Crystal & Space group & Functional & Result \\
\hline
Sr$_2$Ca$_2$Au$_3$ & No. 166 & r2SCAN meta-GGA & plasma energy 3.27 eV; v$_F$,rms 3.86 ×10⁵ m/s; figure of merit ρ$_{0λ}$ 20.3 ×10⁻¹⁶ Ω m²; ω$_p$,min 3.24 eV; plasma frequency along the direction where it is highest 3.34 eV; ρ$_{0λ}$ along the best axis 19.0 ×10⁻¹⁶ Ω m² \\
Sr$_2$In$_3$Ge$_2$ & No. 12 & r2SCAN meta-GGA & plasma energy 4.14 eV; v$_F$,rms 6.53 ×10⁵ m/s; figure of merit ρ$_{0λ}$ 20.2 ×10⁻¹⁶ Ω m²; ω$_p$,min 3.70 eV; plasma frequency along the direction where it is highest 4.38 eV; ρ$_{0λ}$ along the best axis 18.0 ×10⁻¹⁶ Ω m² \\
Y$_2$Rh$_7$P$_4$ & No. 31 & r2SCAN meta-GGA & plasma energy 2.16 eV; v$_F$,rms 2.37 ×10⁵ m/s; figure of merit ρ$_{0λ}$ 27.4 ×10⁻¹⁶ Ω m²; ω$_p$,min 1.05 eV; plasma frequency along the direction where it is highest 2.56 eV; ρ$_{0λ}$ along the best axis 18.0 ×10⁻¹⁶ Ω m² \\
La$_4$Pd$_2$Ag$_5$ & No. 10 & r2SCAN meta-GGA & plasma energy 2.96 eV; v$_F$,rms 3.52 ×10⁵ m/s; figure of merit ρ$_{0λ}$ 21.1 ×10⁻¹⁶ Ω m²; ω$_p$,min 2.66 eV; plasma frequency along the direction where it is highest 3.17 eV; ρ$_{0λ}$ along the best axis 17.8 ×10⁻¹⁶ Ω m² \\
AgCuPdF$_6$ & No. 102 & r2SCAN+U & plasma energy 1.31 eV; v$_F$,rms 2.06 ×10⁵ m/s; figure of merit ρ$_{0λ}$ 61.7 ×10⁻¹⁶ Ω m²; ω$_p$,min 0.53 eV; plasma frequency along the direction where it is highest 1.56 eV; ρ$_{0λ}$ along the best axis 43.7 ×10⁻¹⁶ Ω m² \\
La$_4$Ni$_3$Au & No. 25 & r2SCAN meta-GGA & plasma energy 3.98 eV; v$_F$,rms 4.30 ×10⁵ m/s; figure of merit ρ$_{0λ}$ 14.2 ×10⁻¹⁶ Ω m²; ω$_p$,min 3.23 eV; plasma frequency along the direction where it is highest 4.48 eV; ρ$_{0λ}$ along the best axis 10.9 ×10⁻¹⁶ Ω m² \\
Sr3Ru4Sn4 & I-43m & r2SCAN meta-GGA & plasma energy 2.10 eV; v$_F$,rms 2.48 ×10⁵ m/s; figure of merit ρ$_{0λ}$ 29.0 ×10⁻¹⁶ Ω m² \\
Hf$_3$ZnN & No. 12 & r2SCAN meta-GGA & plasma energy 2.00 eV; v$_F$,rms 2.88 ×10⁵ m/s; figure of merit ρ$_{0λ}$ 39.6 ×10⁻¹⁶ Ω m²; ω$_p$,min 1.67 eV; plasma frequency along the direction where it is highest 2.30 eV; ρ$_{0λ}$ along the best axis 30.4 ×10⁻¹⁶ Ω m² \\
LaIn2 & Imma & r2SCAN meta-GGA & plasma energy 2.84 eV; v$_F$,rms 4.55 ×10⁵ m/s; figure of merit ρ$_{0λ}$ 29.6 ×10⁻¹⁶ Ω m²; ω$_p$,min 2.65 eV; plasma frequency along the direction where it is highest 3.10 eV; ρ$_{0λ}$ along the best axis 28.4 ×10⁻¹⁶ Ω m² \\
BaCaPtAl & No. 160 & r2SCAN+rVV10 & plasma energy 3.20 eV; v$_F$,rms 4.30 ×10⁵ m/s; figure of merit ρ$_{0λ}$ 23.2 ×10⁻¹⁶ Ω m²; ω$_p$,min 1.86 eV; plasma frequency along the direction where it is highest 3.70 eV; ρ$_{0λ}$ along the best axis 18.0 ×10⁻¹⁶ Ω m² \\
CoPt & No. 12 & r2SCAN meta-GGA & plasma energy 6.04 eV; v$_F$,rms 5.06 ×10⁵ m/s; figure of merit ρ$_{0λ}$ 8.50 ×10⁻¹⁶ Ω m²; ω$_p$,min 5.53 eV; plasma frequency along the direction where it is highest 6.90 eV; ρ$_{0λ}$ along the best axis 6.32 ×10⁻¹⁶ Ω m² \\
FeCoNi$_2$ & No. 139 & r2SCAN meta-GGA & plasma energy 6.45 eV; v$_F$,rms 5.36 ×10⁵ m/s; figure of merit ρ$_{0λ}$ 8.47 ×10⁻¹⁶ Ω m²; ω$_p$,min 6.26 eV; plasma frequency along the direction where it is highest 6.82 eV; ρ$_{0λ}$ along the best axis 7.28 ×10⁻¹⁶ Ω m² \\
Fe$_5$NiPt$_2$ & No. 55 & r2SCAN meta-GGA & plasma energy 5.48 eV; v$_F$,rms 4.36 ×10⁵ m/s; figure of merit ρ$_{0λ}$ 10.8 ×10⁻¹⁶ Ω m²; ω$_p$,min 5.37 eV; plasma frequency along the direction where it is highest 5.64 eV; ρ$_{0λ}$ along the best axis 9.15 ×10⁻¹⁶ Ω m² \\
Sc$_2$HfNi$_4$Si$_4$ & No. 71 & r2SCAN meta-GGA & plasma energy 2.77 eV; v$_F$,rms 2.57 ×10⁵ m/s; figure of merit ρ$_{0λ}$ 19.2 ×10⁻¹⁶ Ω m²; ω$_p$,min 2.26 eV; plasma frequency along the direction where it is highest 3.43 eV; ρ$_{0λ}$ along the best axis 14.6 ×10⁻¹⁶ Ω m² \\
Pd$_5$Bi & No. 12 & r2SCAN meta-GGA & plasma energy 3.86 eV; v$_F$,rms 4.66 ×10⁵ m/s; figure of merit ρ$_{0λ}$ 16.3 ×10⁻¹⁶ Ω m²; ω$_p$,min 3.44 eV; plasma frequency along the direction where it is highest 4.05 eV; ρ$_{0λ}$ along the best axis 14.7 ×10⁻¹⁶ Ω m² \\
ThFe$_2$Si$_2$ & No. 139 & r2SCAN meta-GGA & plasma energy 2.53 eV; v$_F$,rms 2.84 ×10⁵ m/s; figure of merit ρ$_{0λ}$ 23.7 ×10⁻¹⁶ Ω m²; ω$_p$,min 2.17 eV; plasma frequency along the direction where it is highest 3.13 eV; ρ$_{0λ}$ along the best axis 16.6 ×10⁻¹⁶ Ω m² \\